Calculated properties

Ga3AsN2 [Cmc21] by MACE-MPA-0+D3(BJ) (machine-learned potential) → mixing energy relative to GaN and GaAs in the P63mc structure 237.0 meV/atom
Ga6AsN5 [P31m] by DFT (PBE) (remark: doubtful: it includes the strain energy of another functional's geometry) → mixing energy relative to GaN and GaAs in the P63mc structure 122.9 meV/atom
Ga3As2N [Cmc21] by PET-MAD-S 1.6 (machine-learned potential) → mixing energy relative to GaN and GaAs in the P63mc structure 149.5 meV/atom